{"formula": "La13Zn2", "sg": "P-1, triclinic", "case": "Cd-for-Zn substitution, sublattice concentration 1/4", "xc": "DFT-r2SCAN", "substitution energy E_sub [eV]": -0.1}
{"formula": "NTaW", "sg": "P4/nmm, tetragonal", "case": "Sb-for-Ta substitution, sublattice concentration 1/8", "xc": "r2SCAN+SOC", "substitution energy E_sub [eV]": 5.5}
{"formula": "dinickel silicide (Ni2Si)", "sg": "P-62m, hexagonal", "case": "In-for-Si substitution (11-fold site), sublattice concentration 1/9", "xc": "DFT-HSE06", "remark": "doubtful: it relaxed to a cell whose proportions differ from the given one's by over 8%", "substitution energy E_sub [eV]": 1.8}
{"formula": "Cu2Sb-type manganese aluminum germanide", "case": "Ni-for-Al substitution, sublattice concentration 1/8", "xc": "DFT-PBEsol", "substitution energy E_sub [eV]": 0.3}
{"formula": "Hf2Co5B4", "sg": "Fmmm", "case": "Mn substituting for Co (site 1 of 3), 1 in 15", "xc": "DFT-PBEsol", "substitution energy E_sub [eV]": 0.4}
{"formula": "AuMg2Zn3", "sg": "R-3m, rhombohedral", "case": "Cu-for-Mg substitution, sublattice concentration 1/8", "xc": "DFT-HSE06", "remark": "doubtful: it includes the strain energy of another functional's geometry", "substitution energy E_sub [eV]": 0.5}
{"formula": "D022 Pd3Ta", "case": "Sc-for-Pd substitution (site 1 of 2), sublattice concentration 1/27", "xc": "DFT-PBEsol", "substitution energy E_sub [eV]": 0.7}
{"formula": "InMgPdTi", "sg": "P4mm, tetragonal", "case": "Cd-for-In substitution, sublattice concentration 1/8", "xc": "DFT-PBEsol", "substitution energy E_sub [eV]": 0.1}
{"formula": "zirconium disilicide (ZrSi2)", "sg": "C2/c, monoclinic", "case": "W-for-Zr substitution, sublattice concentration 1/10", "xc": "DFT-PBEsol", "substitution energy E_sub [eV]": 2.7}
{"formula": "Cu2MgS2Se2Si", "sg": "C2, monoclinic", "case": "As-for-S substitution, sublattice concentration 1/8", "xc": "AM05", "remark": "doubtful: it includes the strain energy of another functional's geometry", "substitution energy E_sub [eV]": 1.7}
{"formula": "Cs4SSe", "sg": "R-3m", "case": "Cl substituting for S, 1 in 4", "xc": "DFT-PBEsol", "remark": "doubtful", "substitution energy E_sub [eV]": -0.1}
{"formula": "AlH6IO4", "sg": "C2/c, monoclinic", "case": "Ge-for-Al substitution, sublattice concentration 1/4", "xc": "r2SCAN+D3(BJ)", "substitution energy E_sub [eV]": 6.4}
{"formula": "shandite-type Pb2Pd3Se2", "case": "Sn-for-Pb substitution (6-fold site), sublattice concentration 1/8", "xc": "rev-vdW-DF2", "remark": "doubtful: it includes the strain energy of another functional's geometry", "substitution energy E_sub [eV]": 0.0}
{"formula": "uraninite (uranium dioxide)", "case": "N-for-O substitution, sublattice concentration 1/16", "xc": "MACE-MPA-0 (machine-learned potential)", "substitution energy E_sub [eV]": 2.6}
{"formula": "BPt2", "sg": "P6_3/mmc, hexagonal", "case": "F-for-B substitution, sublattice concentration 1/8", "xc": "DFT-r2SCAN", "substitution energy E_sub [eV]": 0.9}
{"formula": "ferroelectric LiTaO3", "sg": "R3c", "case": "P substituting for O, 1 in 24", "xc": "DFT-HSE06", "substitution energy E_sub [eV]": 7.7}